DFT results

DFT-r2SCAN run on tetragonal La2TiZnTa2O2 (space group No. 115) finished: density of states within about 0.2 eV of the Fermi level = 1.268 states/eV per atom
DFT-HSE06 run on tetragonal YScOS2 (space group No. 129), on the lattice of LaScOS2 finished: computed band gap = 1.16 eV
vdW-DF3-opt1 run on WZrS4 (space group Cmm2) finished: density of states within about 0.2 eV of the Fermi level = 0.615 states/eV per atom
MACE-MPA-0 (machine-learned potential) run on tetragonal V2Co4PtGeSi4 (space group No. 107) finished: volume = 11.8 Å³ per atom
PET-OMat-S (machine-learned potential) run on monoclinic Ag7Cu3 intermetallic (space group No. 12) finished: formation energy = 0.05 eV per atom
DFT-r2SCAN run on orthorhombic Pt8Cu3AgGa4 intermetallic (space group No. 71), at 5 GPa finished: volume = 14.0 Å³ per atom
DFT-PBEsol run on monoclinic ordered Sn0.5Ge0.5Se (space group No. 12), -1% uniaxial strain along [0001] finished: volume = 23.7 Å³ per atom
DFT-PBEsol run on monoclinic In5GaSb3As3 (space group No. 8) finished: computed band gap = 0.00 eV